Simulation summary

Within LDA, the neutral I vacancy (V(I)) (site 3 of 3) in Zn₃SbI₃ in Pm (28-atom cell, from the pure elements) (remark: doubtful: it includes the strain energy of another functional's geometry) is found to have an E_f of 3.85 eV.

A neutral Ca-on-Pd antisite in Ca2Pd3Si in R-3m (24-atom cell, from the pure elements) was studied in r2SCAN+SOC (remark: doubtful: it includes the strain energy of another functional's geometry), where its E_f equals 2.63 eV.

A neutral Co vacancy in Hf3Co4Si4 in Immm (33-atom cell, from the pure elements) was studied in optPBE-vdW (remark: doubtful: it includes the strain energy of another functional's geometry), where its E_f equals 1.75 eV.

Within LDA, the neutral Cd vacancy (V(Cd)) in CsCuCdSe₂ in C2/m (30-atom cell, from the pure elements) (remark: doubtful: it includes the strain energy of another functional's geometry) is found to have an E_f of 1.57 eV.

Within PBEsol, a neutral Cu interstitial in Zn4SSe3 in P3m1 (32-atom cell, from the pure elements) is found to have an E_f of 2.52 eV.

Within r2SCAN+rVV10+SOC, neutral Te on the Pb site (Te(Pb)) in PbCdSn₂Te₄ in P2/m (32-atom cell, from the pure elements) (remark: doubtful: it includes the strain energy of another functional's geometry) is found to have an E_f of 1.28 eV.

Neutral Ga on the Sb site (Ga(Sb)) in In₂GaAsSb₂ in I4̄m2 (30-atom cell, from the pure elements) was studied in HSE06 (remark: doubtful: it includes the strain energy of another functional's geometry), where its E_f equals 1.63 eV.

Within PBEsol, a neutral In vacancy (site 2 of 2) in In3AlP3As in Cm (32-atom cell, from the pure elements) (remark: doubtful: the cell, or its vacuum, may be too small for this result) is found to have an E_f of 3.18 eV.